## breakdown of CNH already adsorbed on molybdenum (111) into NH* and adsorbed C
rev-vdW-DF2 results
remark: not checked against measurements
surface reaction energy ΔE, each adsorbate in its own cell: -0.46 eV

## reaction HCl* + O* → OH* + Cl* on Ru(0001)
r2SCAN+rVV10//rev-vdW-DF2 results
remark: not checked against measurements
surface reaction energy ΔE, each adsorbate in its own cell: -1.38 eV

## amorphous Si2N2O slab bearing NH2 (1.7 nm⁻²), OH (3.4 nm⁻²) and NH (3.4 nm⁻²), reaction N-H* + SnCl4 → N-SnCl3* + HCl, 1.18 nm² supercell
HSE06-D3(BJ)//r2SCAN+rVV10 results
remark: not checked against measurements; its edge-sharing tetrahedra may be unusually reactive; one patch of a glass that a learned potential made; the slab has a lower form
energy of the separated products relative to the separated reactants: -0.03 eV

## amorphous TiO2 surface bearing 4.1 OH groups per nm², reaction O-H* + MoOF4 → O-MoOF3* + HF, 1.46 nm² supercell
ωB97M-V//r2SCAN+rVV10 results
remark: not checked against measurements; one patch of a glass that a learned potential made
energy change of reaction from isolated reactants to adsorbed products: -0.90 eV
energy of the separated products relative to the separated reactants: -0.45 eV
ΔE, separated reactants → separated products, annealed surface: -0.56 eV
E_des of the gaseous product: 0.45 eV

## TiNI3(ads) → TiNI2(ads) + I(ads) on TiN(100) with mixed N/Ti termination
r2SCAN+rVV10//rev-vdW-DF2 results
remark: this method puts whole depositions too far uphill
surface reaction energy ΔE, each adsorbate in its own cell: 0.06 eV

## elementary step SiH3Cl* → SiH3* + Cl* on the Si termination of tetragonal MoSi2(112) at 12.1 nm⁻² O precoverage, surface cell area 1.24 nm²
r2SCAN+rVV10//rev-vdW-DF2 results
remark: not checked against measurements; the surface itself rearranges; the layer has a lower arrangement that the search missed; may include a further rebuilding of the surface
surface reaction energy ΔE, each adsorbate in its own cell: -0.18 eV

## the reaction SiCl2I2* → SiCl2I* + I* on Si-terminated CoSi2(111)
rev-vdW-DF2 results
remark: not checked against measurements
surface reaction energy ΔE, each adsorbate in its own cell: -1.41 eV

## methylated amorphous SiO2 as a model for SiOCH, with 2.8 Si–CH3 nm⁻² and 1.4 OH nm⁻², reaction O-H* + HfCl4 → O-HfCl3* + HCl, 1.45 nm² supercell
HSE06-D3(BJ)//r2SCAN+rVV10 results
remark: not checked against measurements; one patch of a glass that a learned potential made; the slab may have a lower form
energy change of reaction from isolated reactants to adsorbed products: -0.66 eV
energy of the separated products relative to the separated reactants: -0.32 eV
ΔE, separated reactants → separated products, annealed surface: -0.46 eV
E_des of the gaseous product: 0.33 eV